| Formula | System | Theory | Calculated band-gap energy [eV] | measured |
|---|---|---|---|---|
| beta-bismuth tetratitanate | +1% [010] uniaxial strain | rVV10 | 2.1 | unstrained Bi2Ti4O11 (monoclinic, C2/c): optical gap 3.24 eV (powder, UV-Vis diffuse reflectance) |